LDA gives a (110)-oriented slab of GaIr2W (film thickness ~10 Å) a DOS within ~0.2 eV of EF of 0.642 states/eV per atom.
PET-OMat-S (machine-learned potential) predicts that La3FeC3 (space group Cmcm) has a formation energy of -0.1 eV/atom.